Calculated properties

clean (0001) surface of ruthenium, reaction Hf(NMe2)4 → Hf(NMe2)3* + NMe2* (Hf(NMe2)4 = tetrakis(dimethylamido)hafnium) at a full inhibitor layer of trimethylamine (bound by NMe3 → C3H8N* + ½ H2; 3.2 per nm²), less one molecule per cell,, 1.57 nm² surface unit cell by rev-vdW-DF2//r²SCAN+rVV10 (remark: not checked against measurements; the inhibitors move aside, over an unknown barrier) → ΔE, separated reactants → adsorbed products -0.24 eV